Simulation summary

compound & system & functional & remark & isotropic ²⁷Al HFCC [MHz] & ²⁷Al anisotropic hyperfine constant b (A∥ = a + 2b) [MHz] \\
\hline
α-Al$_{2}$O$_{3}$ & beryllium substitutional on aluminum (Be$_\text{Al}$), charge 0, spin 1/2, about C1 symmetry, nucleus: Al with 6 O at 1.86 to 2.00 Å, 2.0 Å from the atom with the most spin & r²SCAN on HSE06 geometries & the isotropic part lacks core polarization & -11.2 & 0.68 \\
2H-AlN & palladium substitutional on aluminum (Pd$_\text{Al}$), charge +1, spin 1, about C3v symmetry, nucleus: Al with 4 N at 1.87 to 1.93 Å, 3.19 Å from the atom with the most spin, mean of 3 alike & HSE06 hybrid DFT & the isotropic part lacks core polarization & 3.58 & 0.47 \\